{"formula": "oxygen vacancy near the Al₂SiO₅/GaN(0001) interface", "case": "interface 1: Ga-polar GaN (0001) vs. amorphous Al₂SiO₅, site 3.3 Å inside the Al₂SiO₅, bonded to 2 Al + 1 Si", "xc": "HISS", "remark": "one site in one model; one charge is only metastable; includes a wider rearrangement of the stack; not converged with the cell's size; a lower structure may be missing; the same calculation in HSE06 missed its lab check", "transition level above valence band of GaN (+2/+1) [eV]": 4.98}
{"formula": "nitrogen vacancy with an added chlorine atom near the interface of SiO₂ deposited on the polar faces of GaN", "case": "1.3 Å into the GaN from its (0001) gallium-face interface with SiO₂ (interface 1)", "xc": "DFT-HSE06", "remark": "one site in one model; this method missed its lab check", "transition level above valence band of GaN (+2/+1) [eV]": 2.27, "transition level above valence band of GaN (+1/0) [eV]": 2.50}
{"formula": "a Ga vacancy with added 2 H near the interface of Al2O3 on GaN(0001)", "case": "0.8 Å into the GaN from interface 1, the Ga face, (0001), of GaN against Al2O3", "xc": "HISS", "remark": "one site in one model; a metastable level in HSE06; includes a wider rearrangement of the stack; the same calculation in HSE06 missed its lab check", "transition level above valence band of GaN (+3/+2) [eV]": 1.54}
{"formula": "near-interface H_i at the GaN(11̄00)/Si₃N₄ interface", "case": "d = 1.3 Å from interface 2 into a-Si₃N₄, bonding: 1 N (q = +1), 1 Si (q = -1)", "xc": "HISS", "remark": "one site in one model; a metastable level in HSE06; the H stays a proton, with its electrons on the stack's own atoms; the same calculation in HSE06 missed its lab check", "transition level above valence band of GaN (0/-1) [eV]": 2.80}
{"formula": "N vacancy near the interface of Al₀.₅Ga₀.₅N strained in-plane to the GaN(0001) lattice", "case": "GaN (0001̄) N-face against Al₀.₅Ga₀.₅N, interface 2, 3.6 Å into GaN, site bonded to 4 Ga", "xc": "DFT-HSE06", "remark": "one site in one model; this method missed its lab check", "transition level above valence band of GaN (+3/+1) [eV]": 0.49, "transition level below conduction band of GaN (+3/+1) [eV]": 2.72, "transition level above valence band of Al0.5Ga0.5N (+3/+1) [eV]": 0.76, "transition level below conduction band of Al0.5Ga0.5N (+3/+1) [eV]": 3.39, "transition level above valence band of GaN (+1/0) [eV]": 3.11, "transition level below conduction band of GaN (+1/0) [eV]": 0.10}
{"formula": "an O vacancy with added H near the interface of HfO2 on GaN(0001)", "case": "0.8 Å into the amorphous HfO2 from interface 1, the Ga face, (0001), of GaN against HfO2", "xc": "TASK", "remark": "one site in one model; the passivant doesn't stay bonded at the defect; includes a wider rearrangement of the stack; the same calculation in HSE06 missed its lab check", "transition level above valence band of GaN (+3/+1) [eV]": 0.86}
{"formula": "F-decorated N vacancy near the interface of Al₀.₂₅Ga₀.₇₅N grown pseudomorphically on GaN(0001)", "case": "1.0 Å into the Al0.25Ga0.75N from interface 1, the Ga face, (0001), of GaN against Al0.25Ga0.75N", "xc": "DFT-r2SCAN", "remark": "one site in one model; a metastable level in HSE06; the same calculation in HSE06 missed its lab check", "transition level above valence band of GaN (+2/+1) [eV]": 2.35, "transition level above valence band of GaN (+1/0) [eV]": 1.97}